First-principles data

PBEsol ΔSCF on r²SCAN+rVV10 geometries run on uncovered (0001) face of cobalt, surface Co atom (bonded to 9 Co, and to N of the adsorbate; 0.2 Å above the adsorbate-free surface's top heavy atom) beside reacted N2O (split into N2 (on Co) and O (on Co)), at a coverage of 1.19/nm² (remark: other products may be lower; about the mean of a spin-split line) finished: Co 2p3/2 BE shift from the substrate signal = -0.05 eV